First-principles data

r2SCAN gives Ru substituting for Mo at the (112)[1-10] symmetric tilt grain boundary in C11b MoSi2 (substituting on the most open Mo site, one solute atom per 0.82 nm²) (remark: not checked against measurements) an energy change on moving the solute from a substitutional site in bulk MoSi2 to the segregation site of 0.14 eV.